With r2SCAN+rVV10, we obtain for the As_Si defect (next to 4 Si) in Si3C (space group P-4m2, tetragonal) (biaxial ε_∥ = +1.2% on (001), doping level 1/24) a density of electronic states g(E) within roughly 0.4 eV on either side of the Fermi level of 0.085 states/eV per atom. Calculations on the Cd_Al defect in Al4Sb2AsP (space group P-42m, tetragonal) (sublattice concentration 1/16) with PET-OMAD-S+D3(BJ) (machine-learned potential) yield a substitution energy E_sub of 0.85 eV. Calculations on the Pb_Ga defect in GaAl5N6 (space group R3, rhombohedral) (sublattice concentration 1/4) with PBE yield a net magnetic moment of the simulation cell (spin only) of 0.996 Bohr magnetons and a largest local magnetic moment (spin contribution) of 0.157 Bohr magnetons. Calculations on Ir3Rh (space group I4/mmm) with PBEsol yield a volume per atom of 13.9 Å³ per atom. Calculations on the neutral V_Fe defect in NbFeB (space group P31m, trigonal) (27-atom cell, μ_i = μ_i(pure element)) with PET-OMat-S (machine-learned potential) yield a ΔE_f of 2.12 eV. With PET-OMat-S (machine-learned potential), we obtain for the (010) facet of ordered AlP0.75As0.25 (space group Cm, monoclinic) (film 7.8 angstroms in thickness) a surface formation energy of 0.82 J m⁻². With PBEsol, we obtain for the neutral C_N defect (site 3 of 3) in Ti6CN5 (space group P2/m, monoclinic) (24-atom cell, μ_i = μ_i(pure element)) a ΔE_f of 2.00 eV. With SevenNet-0+D3(BJ) (machine-learned potential), we obtain for the (100) facet of ordered Sn0.5Ge0.5O2 (space group P-421m, tetragonal) (film 4.6 angstroms in thickness) a surface formation energy of 1.00 J m⁻². Calculations on a 2D form of 1T-vanadium ditelluride (4 ML) with r2SCAN+rVV10 yield a total magnetic moment per atom of 0.44 Bohr magnetons per atom. With LDA, we obtain for the (11-20) surface of MoSiC2 (space group P63mc) (7.8 Å film) a work function φ of 4.90 eV. Calculations on the (11-20) surface of Li2TaNbO6 (space group R-3) (10.4 Å film) with revPBE (remark: doubtful: the cells may differ in a second way, such as a distortion that only some of them made, so their differences needn't come from the stated change) yield an ionization potential (IP) of 6.52 eV. Calculations on the (001) facet of RuPd2NiGe2 (space group P-4m2, tetragonal) (film 19.2 angstroms in thickness) with r²SCAN (remark: doubtful: it includes the strain energy of another functional's geometry) yield a surface formation energy of 1.30 J m⁻². With PBE, we obtain for the (001) surface of ZrTi4N5 (space group Immm) (22.9 Å film) a mean nearest-neighbour distance of 2.100 Å, a z_max − z_min of the slab's atomic positions of 21.37 Å and a minimum nearest-neighbour distance of 1.988 Å. With LDA, we obtain for Al2TaNbO8 (space group Cm, monoclinic) (remark: doubtful: it includes the strain energy of another functional's geometry) an E_form of -3.15 eV atom⁻¹. With PBE, we obtain for the neutral V_Si defect in GeSiCSn (space group R3m, rhombohedral) (-2% biaxial strain in the (0001) plane of the ordered structure, 28-atom supercell) a max. displacement of host atoms of 0.471 Å. With PBEsol, we obtain for the Bi_Ti defect in a sheet of TiSe2 (titanium diselenide) (with 14.3% bismuth) a distance between the outermost atomic planes of 3.223 Å, an average distance from the dopant site to its 6 nearest neighbors of 2.844 Å and a change in the in-plane area per atom of 5.683 %.